In₂B₂Al₃As₇ in R3m (biaxially strained by -1% in the (0001) plane) was studied in PBEsol, where its volume equals 21.4 Å³ per atom. Within PBEsol, FeCo₉Pt₂ in P3m1 is found to have a volume of 11.5 Å³ per atom.